First-principles data

Formula  Space group  Case  Method  Result  measured
BaSiN2  R3m  -  PET-MAD-S 1.6+D3(BJ) (machine-learned potential)  lowest zone-center optical phonon frequency (negative if imaginary) 118.8 cm^-1  -
HfZrS3Se  P3m1  +2.4% biaxial strain in the (0001) plane  PBE+D3(BJ)  lowest zone-center optical phonon frequency (negative if imaginary) 26.79 cm^-1  -
TiMo  Cmmm  +1.2% shear strain between [100] and [010]  PET-MAD-S 1.6 (machine-learned potential)  lowest zone-center optical phonon frequency (negative if imaginary) 171.1 cm^-1  -
CoPt2NiAl4  Amm2  -  DFT-PBEsol  lowest zone-center optical phonon frequency (negative if imaginary) 48.18 cm^-1  -
Nb2VRe  P2/m  +1% uniaxial strain along [010]  PET-OMat-S (machine-learned potential)  lowest zone-center optical phonon frequency (negative if imaginary) 142.8 cm^-1  -
C7Si5  Cm  -  SevenNet-0 (machine-learned potential)  lowest zone-center optical phonon frequency (negative if imaginary) 197.2 cm^-1  -
rhombohedral Bi2Se3  R-3m  -  PBE+D3(BJ)  lowest zone-center optical phonon frequency (negative if imaginary) 43.20 cm^-1  -
zirconium(IV) sulfide (ZrS2)  P42/nmc  -  DFT-PBE  lowest zone-center optical phonon frequency (negative if imaginary) -63.78 cm^-1  -
InGaSe2  P63mc  -  r2SCAN+rVV10  lowest zone-center optical phonon frequency (negative if imaginary) 17.96 cm^-1  -
ReMoSe4  P-6m2  -  PBE+D3(BJ)  lowest zone-center optical phonon frequency (negative if imaginary) 30.58 cm^-1  -
SiGe  R3m  +2.4% biaxial strain in the (0001) plane, other dimensions held  Tersoff (force field)  lowest zone-center optical phonon frequency (negative if imaginary) 168.8 cm^-1  -
K2TaNbO6  Fm-3m  -  DFT-PBEsol  lowest zone-center optical phonon frequency (negative if imaginary) -114.2 cm^-1; direction-averaged optical dielectric constant 5.929; orientationally averaged refractive index in the long-wavelength limit 2.435; birefringence n∥ − n⊥ relative to the optic axis 0.000  KTa0.5Nb0.5O3 (alloy): refractive index 2.275 (film, at 488 nm)